amorphous Al2O3 with 7.2 F per nm², F atom (bonded to C; one of 6 alike) of intact adsorbed hexafluoroacetylacetone (enol), coverage 0.90 per nm²
functional: HSE06 ΔSCF on r2SCAN+rVV10 geometries
remark: not checked against measurements; one small patch, and a learned potential made the glass; the surface is metastable, as it has a lower form
ΔEB(F 1s) vs. F bonded to C in gas-phase Hhfac, mean of 6 alike atoms: 0.24 eV

hafnium adatom on free-standing single-layer 1T-HfS2
functional: r2SCAN+rVV10
remark: depends on the cell's size; not checked against measurements
binding energy of the free neutral atom to the sheet (positive if bound): 5.03 eV

o-HfO2 [Pca2_1], defect pair of a titanium dopant on a hafnium site and a fluorine dopant on an oxygen site, charge 0, spin 1/2, on the O site with 3 Hf at a mean 2.10 Å, about C1 symmetry, nucleus: Hf with 7 O at 2.04 to 2.24 Å, 3.9 Å from the atom with the most spin
functional: r2SCAN on HSE06 geometries
remark: the electron may be partly the host's own
spin-up minus spin-down electron count in the atom's Voronoi cell: 0.003 electrons

monoclinic ZrO2 [P21/c], Nb on Zr's site next to Sc on Zr's site, charge 0, atom: O with 1 Nb at 1.88 Å, 1 Sc at 2.17 Å and 1 Zr at 2.22 Å, 1.9 Å from the defect
functional: PBEsol ΔSCF on r2SCAN geometries
remark: such values missed their lab check
O 1s XPS chemical shift vs. the equivalent site in the defect-free crystal: 0.35 eV
O 1s core-level shift with respect to the site-averaged pristine bulk value: 0.13 eV

adsorbate-free Cu(111), Ga atom (in BrGa; bonded to Br, and to 3 Cu of the surface) of reacted GaBr3 (split into BrGa (on Cu) and 2 × Br (on Cu)), coverage 1.14 per nm²
functional: RPBE ΔSCF on r2SCAN+rVV10 geometries
remark: its lab check passed, but had no case like this; its calibration, in a metal, may not carry over; other products may be lower
Ga 2p3/2 core-level binding energy relative to EF (calibrated against one experimental peak): 1116.86 eV

clean wurtzite ZnO(10-10), N atom (in H3N2; bonded to H and N, and to Zn of the surface) of the adsorbed product of the step N2H4 → NHNH2* + H* (N2H4 dissociates at a bond to H), coverage 0.75 per nm²
functional: PBEsol ΔSCF on r2SCAN+rVV10 geometries
remark: the product may have lower forms
BE(N 1s) relative to E_vac of the surface prior to adsorption (single-line experimental calibration): 403.52 eV

perovskite-phase SrHfO3 with In occupying 1 of the Hf sites and F occupying 1 of the O sites in 8 formula units, lowest arrangement found, stress-free, space group P1, pseudocubic axes a ≤ b ≤ c
functional: r2SCAN+rVV10
remark: this method missed its lab check
wavenumber of the soft transverse optical phonon polarised along a: 136 cm^-1
wavenumber of the soft transverse optical phonon polarised along b: 136 cm^-1
wavenumber of the soft transverse optical phonon polarised along c: 131 cm^-1
a-axis soft-mode contribution normalized to the a-axis ionic dielectric constant: 0.11
relative contribution of the soft mode to the lattice dielectric constant along b: 0.11
relative weight of the soft mode in the phonon part of the permittivity (E ∥ c): 0.14

amorphous InZnO_x (In/Zn = 1/3), 14 O atoms (those within 4 Å of the defect) at an O vacancy (charge +2; the missing O was bonded to 3 In and 1 Zn; nearest metals In at 2.0 Å, Zn at 2.3 Å, In at 2.4 Å, In at 2.7 Å and In at 3.5 Å)
functional: r2SCAN
remark: not checked against measurements; a learned potential made the glass; includes a lasting rearrangement of the glass; without the cell's charged background, about 0.2 eV higher per unit of positive charge
mean initial-state ΔEB(O 1s) relative to the same atoms with no defect: 0.14 eV

amorphous InZnO_x (In/Zn = 5/1), In atom (neighbours O at 2.15, 2.21, 2.21, 2.25, 2.28 and 2.32 Å; nearest metal Zn at 3.23 Å; 6.36 Å from the defect) at an O vacancy holding one H (charge 0; as H on metal; the missing O was bonded to 4 In; nearest metals In at 1.8 Å, In at 2.4 Å, In at 2.7 Å, In at 2.7 Å and Zn at 3.4 Å)
functional: r2SCAN
remark: not checked against measurements; a learned potential made the glass; it may ionize in a larger cell; this method's Ga and In couplings were 30 to 70% too small in two measured radicals; the isotropic part lacks core polarization; this form is never the stable one in HSE06
¹¹⁵In isotropic hyperfine coupling constant: 65.4 MHz
A_min(¹¹⁵In) (hyperfine principal value of smallest magnitude): 64.1 MHz
principal ¹¹⁵In hyperfine coupling constant of intermediate magnitude: 64.1 MHz
A_max(¹¹⁵In) (hyperfine principal value of largest magnitude): 68.0 MHz

AlN, molybdenum dopant on an aluminum site, net spin 4 μB at charge -1 and 5 μB at charge -2
functional: DD-r2SCAN
trap level Et − Ev (−/2−): 5.57 eV
trap depth Ec − Et (−/2−): 1.07 eV

dissociation of adsorbed SiH2Cl2 into SiH2Cl* and Cl* on the Ni/Si-terminated (111) surface of NiSi at an EtCp precoverage of 1.9 nm⁻², 1.54 nm² cell
functional: RPBE//rev-vdW-DF2
remark: an adsorbed state may be short-lived; only an estimate, as no saddle converged; the reactant is unbound in this method, so this means little
barrier height from the adsorbed reactant to the transition state: 0.17 eV

Al(CH3)3Cl* → Al(CH3)2Cl* + CH3* on Ru(0001)
functional: harmonic transition-state theory on rev-vdW-DF2
remark: this method missed its lab check on barriers
log10 of the reverse rate constant in s⁻¹ at 300 °C, per site at unit coverages: 12.3